{"compound": "GeK2MnTe4", "space_group": "I-42m, tetragonal", "method": "r2SCAN+rVV10", "4p-projected electron count per Ge site in the occupied bands": 2.5, "5s-projected electron count per Te site in the occupied bands": 1.8, "VBM-referenced center of mass of the occupied Te 5s partial DOS [eV]": -10.35, "5p-projected electron count per Te site in the occupied bands": 4.7, "VBM-referenced center of mass of the occupied Te 5p partial DOS [eV]": -1.78}
{"compound": "SbSc2Te", "space_group": "R3m, rhombohedral", "method": "r2SCAN+rVV10", "3d-projected electron count per Sc site in the occupied bands": 1.9, "band center ε_3d − EF of occupied Sc states [eV]": -2.43, "5s-projected electron count per Sb site in the occupied bands": 1.6, "band center ε_5s − EF of occupied Sb states [eV]": -9.86, "5p-projected electron count per Sb site in the occupied bands": 4.0, "band center ε_5p − EF of occupied Sb states [eV]": -2.98}
{"compound": "Ga2NiPd8", "space_group": "C2/m, monoclinic", "method": "r²SCAN", "4p-projected electron count per Ga site in the occupied bands": 2.0, "band center ε_4p − EF of occupied Ga states [eV]": -3.99}
{"compound": "CaVF4", "space_group": "I41md", "method": "r2SCAN+U", "3d-projected electron count per V site in the occupied bands": 3.4, "VBM-referenced center of mass of the occupied V 3d partial DOS [eV]": -0.87, "2p-projected electron count per F site in the occupied bands": 5.7, "VBM-referenced center of mass of the occupied F 2p partial DOS [eV]": -6.25}